Calculated properties

An O atom (bonded to 2 In, 1 Ga and 1 Zn; 3.88 Å from the defect) at interstitial H (charge +1; as a hydroxyl; nearest metals Zn at 2.4 Å, In at 2.5 Å, Ga at 2.5 Å, Ga at 2.5 Å and Zn at 2.6 Å) in a-InGaZnO (In:Ga:Zn = 2:1:2) was studied in r2SCAN (remark: not checked against measurements; a learned potential made the glass; without the cell's charged background, about 0.2 eV higher per unit of positive charge; with the core hole its sign may differ), where its initial-state O 1s core-level binding energy shift relative to the O average in the defect-free film equals -0.61 eV and its initial-state O 1s core-level shift (CLS) from the same atom's binding energy in the pristine structure equals 0.07 eV. An O atom (bonded to 1 In, 1 Ga and 1 Zn; 2.70 Å from the defect) at an O vacancy holding two H (charge +2; as one H on metal and a hydroxyl; the missing O was bonded to 2 Ga and 2 Zn; nearest metals Ga at 1.8 Å, Ga at 1.9 Å, Zn at 2.6 Å, Zn at 3.4 Å and Zn at 3.6 Å) in reduced-density amorphous InGaZnO4 (ρ = 5.24 g cm⁻³) was studied in r2SCAN (remark: not checked against measurements; a learned potential made the glass; includes a lasting rearrangement of the glass; without the cell's charged background, about 0.2 eV higher per unit of positive charge; with the core hole its sign may differ), where its initial-state O 1s core-level binding energy shift relative to the O average in the defect-free film equals 0.23 eV and its initial-state O 1s core-level shift (CLS) from the same atom's binding energy in the pristine structure equals -0.03 eV. An O atom (bonded to 2 In and 1 Zn; to 3 In and 1 Zn without the defect; 3.67 Å from the defect) at interstitial H (charge -1; as a hydroxyl; nearest metals Zn at 2.5 Å, Zn at 2.6 Å, Ga at 2.7 Å, In at 2.8 Å and Ga at 3.0 Å) in a-InGaZnO (In:Ga:Zn = 2:1:1) was studied in r2SCAN (remark: not checked against measurements; a learned potential made the glass; the structure isn't a minimum in HSE06; metals trap two of the electrons, and in HSE06 such forms are almost never as stable as charge +1; includes a lasting rearrangement of the glass; without the cell's charged background, about 0.2 eV higher per unit of positive charge; with the core hole its sign may differ), where its initial-state O 1s core-level binding energy shift relative to the O average in the defect-free film equals -0.46 eV and its initial-state O 1s core-level shift (CLS) from the same atom's binding energy in the pristine structure equals -0.21 eV. An O atom (bonded to 1 In, 1 Ga and 1 Zn; 3.00 Å from the defect) at an O vacancy (charge 0; the missing O was bonded to 1 Ga and 3 Zn; nearest metals Zn at 1.5 Å, Zn at 1.6 Å, Zn at 1.6 Å, Ga at 2.7 Å and In at 3.5 Å) in a-InGaZnO (In:Ga:Zn = 1:2:1) was studied in r2SCAN (remark: not checked against measurements; a learned potential made the glass; with the core hole its sign may differ), where its initial-state O 1s core-level binding energy shift relative to the O average in the defect-free film equals 0.05 eV and its initial-state O 1s core-level shift (CLS) from the same atom's binding energy in the pristine structure equals -0.08 eV. An O atom (bonded to 3 Ga; 3.15 Å from the defect) at an O vacancy holding two H (charge 0; as two H on metals; the missing O was bonded to 3 Ga; nearest metals Ga at 1.7 Å, Ga at 1.9 Å, Ga at 2.1 Å, Ga at 2.9 Å and Ga at 3.2 Å) in a-Ga2O3 was studied in r2SCAN (remark: not checked against measurements; a learned potential made the glass; with the core hole its sign may differ), where its initial-state O 1s core-level binding energy shift relative to the O average in the defect-free film equals 0.97 eV and its initial-state O 1s core-level shift (CLS) from the same atom's binding energy in the pristine structure equals 0.06 eV. An O atom (bonded to 1 In, 1 Ga and 1 Zn; 3.51 Å from the defect) at interstitial H (charge +1; as a hydroxyl; nearest metals Ga at 2.5 Å, Ga at 2.6 Å, In at 2.9 Å, In at 3.3 Å and Zn at 3.5 Å) in amorphous In-Ga-Zn oxide (In:Ga:Zn = 1:3:2) was studied in r2SCAN (remark: not checked against measurements; a learned potential made the glass; without the cell's charged background, about 0.2 eV higher per unit of positive charge; with the core hole its sign may differ), where its initial-state O 1s core-level binding energy shift relative to the O average in the defect-free film equals -0.05 eV and its initial-state O 1s core-level shift (CLS) from the same atom's binding energy in the pristine structure equals -0.07 eV. Within r2SCAN, an O atom (bonded to 2 Ga and 1 Zn; 3.73 Å from the defect) at interstitial H (charge -1; as H on metal; nearest metals Ga at 1.6 Å, Zn at 2.1 Å, Ga at 2.6 Å, Zn at 2.7 Å and Ga at 3.1 Å) in amorphous In-Ga-Zn oxide (In:Ga:Zn = 1:1:2) (remark: not checked against measurements; a learned potential made the glass; usually not the lowest form at this charge; without the cell's charged background, about 0.2 eV higher per unit of positive charge; with the core hole its sign may differ) is found to have an initial-state O 1s core-level binding energy shift relative to the O average in the defect-free film of -0.07 eV and an initial-state O 1s core-level shift (CLS) from the same atom's binding energy in the pristine structure of -0.01 eV. Within r2SCAN, an O atom (bonded to 1 Ga and 3 Zn; 3.11 Å from the defect) at interstitial H (charge -1; as a hydroxyl; nearest metals Ga at 2.4 Å, Zn at 2.4 Å, Zn at 2.7 Å, Zn at 3.1 Å and Zn at 3.2 Å) in amorphous Ga-Zn mixed oxide with a molar Ga-to-Zn ratio of 1:1 (remark: not checked against measurements; a learned potential made the glass; metals trap two of the electrons, and in HSE06 such forms are almost never as stable as charge +1; includes a lasting rearrangement of the glass; without the cell's charged background, about 0.2 eV higher per unit of positive charge; with the core hole its sign may differ) is found to have an initial-state O 1s core-level binding energy shift relative to the O average in the defect-free film of 0.29 eV and an initial-state O 1s core-level shift (CLS) from the same atom's binding energy in the pristine structure of 0.01 eV. An O atom (bonded to 4 In; 3.19 Å from the defect) at interstitial H (charge -1; as a hydroxyl; nearest metals In at 2.6 Å, Zn at 2.6 Å, In at 2.6 Å, Zn at 2.7 Å and In at 2.9 Å) in amorphous In-Zn mixed oxide with a molar In-to-Zn ratio of 1:1 was studied in r2SCAN (remark: not checked against measurements; a learned potential made the glass; it may ionize in a larger cell; metals trap two of the electrons, and in HSE06 such forms are almost never as stable as charge +1; without the cell's charged background, about 0.2 eV higher per unit of positive charge; with the core hole its sign may differ), where its initial-state O 1s core-level binding energy shift relative to the O average in the defect-free film equals 0.13 eV and its initial-state O 1s core-level shift (CLS) from the same atom's binding energy in the pristine structure equals 0.03 eV. An O atom (bonded to 1 In and 3 Zn; 2.69 Å from the defect) at interstitial H (charge -1; as H on metal; nearest metals Zn at 1.7 Å, In at 1.9 Å, Zn at 2.5 Å, In at 2.9 Å and Zn at 3.2 Å) in amorphous In-Ga-Zn oxide (In:Ga:Zn = 1:1:4) was studied in r2SCAN (remark: not checked against measurements; a learned potential made the glass; usually not the lowest form at this charge; without the cell's charged background, about 0.2 eV higher per unit of positive charge; with the core hole its sign may differ), where its initial-state O 1s core-level binding energy shift relative to the O average in the defect-free film equals 0.15 eV and its initial-state O 1s core-level shift (CLS) from the same atom's binding energy in the pristine structure equals 0.20 eV. Within r2SCAN, an O atom (bonded to 4 In; 3.49 Å from the defect) at interstitial H (charge -1; as a hydroxyl; nearest metals In at 2.6 Å, Ga at 2.7 Å, In at 2.7 Å, In at 3.1 Å and Zn at 3.2 Å) in a-InGaZnO (In:Ga:Zn = 10:1:1) (remark: not checked against measurements; a learned potential made the glass; metals trap two of the electrons, and in HSE06 such forms are almost never as stable as charge +1; includes a lasting rearrangement of the glass; without the cell's charged background, about 0.2 eV higher per unit of positive charge; with the core hole its sign may differ) is found to have an initial-state O 1s core-level binding energy shift relative to the O average in the defect-free film of 0.02 eV and an initial-state O 1s core-level shift (CLS) from the same atom's binding energy in the pristine structure of 0.05 eV. An O atom (bonded to 4 Zn; 3.27 Å from the defect) at interstitial H (charge -1; as H on metal; nearest metals Zn at 1.6 Å, In at 2.1 Å, Zn at 2.6 Å, Zn at 3.2 Å and Zn at 3.2 Å) in amorphous In-Zn mixed oxide with a molar In-to-Zn ratio of 1:5 was studied in r2SCAN (remark: not checked against measurements; a learned potential made the glass; usually not the lowest form at this charge; without the cell's charged background, about 0.2 eV higher per unit of positive charge; with the core hole its sign may differ), where its initial-state O 1s core-level binding energy shift relative to the O average in the defect-free film equals 0.16 eV and its initial-state O 1s core-level shift (CLS) from the same atom's binding energy in the pristine structure equals -0.17 eV.